Simulation summary

Cl$_{6}$Cs$_{2}$NaTi (Fm$\bar{3}$m) / GGA-PBE / atomic volume: 29.5 A^3/atom
LiScTe$_{2}$ (P$\bar{3}$m1) / r²SCAN / atomic volume: 25.8 A^3/atom
AlTi$_{2}$W (Cmcm) / r²SCAN / atomic volume: 16.0 A^3/atom
CrO$_{4}$V$_{2}$ (I4$_{1}$/amd) / r2SCAN+U / atomic volume: 10.7 A^3/atom